First-principles data

GGA-PBEsol run on SrSeO3 (P21/m), (001) surface, 18.7 Å film finished: ionization energy = 5.63 eV